We ran DFT-LDA on Na₃Cd₂Bi₃ (Cmcm, #63) and found that its net magnetic moment μ is 0.00 Bohr magnetons per atom.

When LiVO₂ (Fd3̄m, #227) is calculated with r2SCAN meta-GGA, the theoretical direct band gap is 0.41 eV.

When ClOF3 (Cm) is calculated with r2SCAN+rVV10, the volume per atom is 13.8 Å^3/atom.

When CoMoO(PO₄) (Pnnm, #58) is calculated with a test of r2SCAN+U's magnetic order (no splitting calculated), the HSE06-calculated average altermagnetic (AM) splitting of opposite-spin bands is 0.000 eV.

We ran r2SCAN meta-GGA on Y₂AuZn (P4/mmm, #123) (spin-unpolarized) and found that its theoretical electronic band gap is 0.00 eV.

We ran r2SCAN+rVV10 on BiCuSeCl₂ (Cmc2₁, #36) and found that its ΔH_f is -0.75 eV/atom.

When KMo₂Cl₄F₃ (C2, #5) is calculated with r2SCAN meta-GGA, the maximum spin polarization of the current over all directions is 0.0 %, the maximum altermagnetic spin splitting is 0.00 eV, the average altermagnetic spin splitting is 0.000 eV and the stabilization energy of the best altermagnetic state over the best non-altermagnetic state is -0.3 meV per magnetic atom.

We ran r2SCAN+rVV10 on CuH2F4 (P21/c) and found that its ΔH_f is -1.72 eV/atom.

We ran r2SCAN meta-GGA on chalcopyrite CuAlS2 (I-42d) and found that its calculated density is 3.50 g/cc, its E_hull (compound itself excluded from the hull) is -62 meV per atom and its cohesive energy per atom is 4.32 eV/atom. When it is measured, the density is 3.45 g/cm³.

We ran GGA-PBE on BaMnFe₂O₆ (C2/m, #12) and found that its volume per atom is 14.3 Å^3/atom.

We ran r2SCAN meta-GGA on RbKAgMgF₆ (P4mm, #99) and found that its net magnetic moment μ is 0.00 Bohr magnetons per atom.

We ran GGA-PBE on Mg₅PdO₄ (R3̄m, #166) and found that its modulus of rigidity is 78 GPa and its elastic modulus (E) is 195 GPa.